crystal & symmetry & case & functional & remark & result \\
\hline
tetragonal Al$_8$Ga$_4$PtPdLa$_2$ & I4/mmm & - & r²SCAN+rVV10 & - & D(E) averaged from about 0.4 eV below to about 0.4 eV above E$_F$ 0.206 states/eV per atom \\
PtPdF5 & C2/c & neutral Pt-on-Pd antisite, 28-atom cell & PBEsol & - & D(E) averaged from about 0.4 eV below to about 0.4 eV above E$_F$ 0.443 states/eV per atom \\
cubic Ga$_4$Cu$_4$Ca$_3$ (100) & I$\bar{4}$3m & 11.2-Å-thick slab & LDA & - & D(E) averaged from about 0.2 eV below to about 0.2 eV above E$_F$ 0.663 states/eV per atom \\
rhombohedral SnScO$_2$ (11$\bar{2}$0) & R$\bar{3}$m & 6.4-Å-thick slab & MS1 & - & IP 3.69 eV \\
La2AgP2O & C2/m & (110) surface, 4.0 Å film & HISS+SOC & - & calculated lowest direct bandgap 1.293 eV \\
ZnSnSbBi & - & thin (11$\bar{2}$0)-oriented layer, thickness ≈ 9 Å, indices referred to the ordered cell, As substituted for the outermost Bi & LDA & - & IP 4.72 eV \\
tetragonal Ga$_4$CuY$_5$ (101) & P4/mmm & 6.8-Å-thick slab & PBEsol & - & surface energy γ 1.35 J/m2 \\
monoclinic Mo$_2$TiSi$_5$Ge & C2 & - & r2SCAN & - & V/N 13.8 Å3/atom \\
ZnKP & - & thin (11$\bar{2}$0)-oriented layer, approximately 8 Å thick, with Na on the outermost K sites & HSE06 & - & IP 5.09 eV \\
La2RuNi3Si4 & P-4m2 & Cu substituting for Ru, 1 in 4 & AM05 & - & D(E) averaged from about 0.4 eV below to about 0.4 eV above E$_F$ 0.542 states/eV per atom \\
monoclinic Ti$_2$TaHfSe$_8$ & C2/m & 2D sheet, 2 layers thick & HSE06+D3(BJ) & - & D(E) averaged from about 0.2 eV below to about 0.2 eV above E$_F$ 0.204 states/eV per atom \\
C15 Co$_2$Ti & Fd$\bar{3}$m & substitutional copper impurity at the cobalt site, site fraction 1/16 & r2SCAN & - & ΔE$_{sub}$ 0.35 eV \\
hexagonal GaHf$_3$C$_2$ & P6$_3$/mmc & neutral nitrogen at an interstitial site, 36-atom cell, chemical potentials of the pure elements & HSE06 & doubtful: it includes the strain energy of another functional's geometry & formation enthalpy -0.17 eV \\
monoclinic Sc$_2$STe$_2$ & Cm & 2D sheet, 2 layers thick & LDA & doubtful: the k-points may have missed a band edge, or a crossing of bands & electron affinity (EA) 5.07 eV \\
tetragonal CuBaN & P4$_2$/mmc & - & PBEsol & - & D(E) averaged from about 0.4 eV below to about 0.4 eV above E$_F$ 0.313 states/eV per atom \\
monoclinic Sc$_4$N$_2$Se$_3$ & C2/m & - & HSE06 & - & calculated widest gap in the density of states around E$_F$ 2.245 eV; calculated highest occupied to lowest unoccupied eigenvalue gap 2.245 eV \\